vdW-DF-cx run on Ruddlesden-Popper Sr2TiO4 in I4/mmm, +1% biaxial strain in the (001) plane finished: harmonic average of the effective mass of holes over crystal directions = 1.465 m₀, strain-induced change in total energy = 2.185 meV atom⁻¹, direction-averaged in-plane stress σ_ip (positive for tension) = 2.677 GPa
r²SCAN+D3(BJ) run on triclinic C12H4I4Te2S4 in P-1, no. 2 (remark: doubtful) finished: harmonic average of the effective mass of holes over crystal directions = 0.758 m₀
LDA run on trigonal MgMnTeO6 in P312, no. 149, pressurized to 2 GPa (remark: not the ground state) finished: harmonic average of the effective mass of holes over crystal directions = 2.892 m₀, maximum spin magnetic moment on a single atom = 2.560 Bohr magnetons
BLYP run on cubic silver tetracyanoborate in P-43m, no. 215 (remark: doubtful) finished: harmonic average of the effective mass of holes over crystal directions = 5.162 m₀